[WC] PtNi11W4 in I-42m: density of states within about 0.4 eV of the Fermi energy = 0.404 states/eV per atom
[r2SCAN] PtGeTe in P213, (001) surface, thickness t = 6.3 Å: specific surface energy = 0.75 J/m²
[PBEsol] Ta2ZnCaN2O4 in I-42m: mean atomic volume = 11.7 A^3/atom
[PBEsol+D3(BJ)] Zn3Mg4 in P63/m, (0001) surface, thickness t = 9.2 Å: density of states within about 0.2 eV of the Fermi energy = 0.357 states/eV per atom